Computed values

NiSi deposited by thermal ALD on Ni/Si-terminated NiSi(010) (axes b < a < c), NiCl2 then Si2Cl6 then H2, doses: 10 Pa for 2 s then 100 Pa for 10 s then 100 Pa for 10 s, with 5 s purges by a mean-field microkinetic model on rev-vdW-DF2 (worse than guessing on published processes) (remark: this model missed its lab check; growth may be false or begin too cold, as the functionals may put it too far downhill; growth from the precursor alone may be false; saturation is unsure, as dense layers rebuild the surface; self-limited growth, off the film's composition; the amount may depend on the film's assumed reach; growth may be false, as a reactant would probably just condense) → net Ni growth per cycle (100 °C) 9.5 atoms/nm², net Si growth per cycle (100 °C) 4.8 atoms/nm², net Ni growth per cycle (200 °C) 10 atoms/nm², net Si growth per cycle (200 °C) 5.2 atoms/nm²
thermal (non-plasma) ALD of Ni onto Ni(111) with sequential Ni(tmeda)Cl2 and NH3 exposures, Ni(tmeda)Cl2 first, doses: 10 Pa for 2 s then 100 Pa for 10 s, with 5 s purges, tmeda: tetramethylethylenediamine by a mean-field microkinetic model on optB88-vdW//rev-vdW-DF2 (worse than guessing on published processes) (remark: this model missed its lab check; depends on steps whose barriers are unknown; the model has no sink for the precursor's carbon, so any that stays limits growth; saturation is unsure, as dense layers rebuild the surface; no growth of Ni; that may be false, as this functional puts deposition too far uphill) → net Ni growth per cycle (100 °C) 0.00 atoms/nm²